Calculated properties

| Compound | Space group | Method | Remark | Formation energy per atom [eV atom⁻¹] |
|---|---|---|---|---|
| monoclinic MoW2Ge3Si3 | Cm, no. 8 | GGA-PBE | doubtful: it includes the strain energy of another functional's geometry | -0.16 |
| hexagonal ScCsBr3 | P63/mmc, no. 194 | SevenNet-l3i5 (machine-learned potential) | - | -1.78 |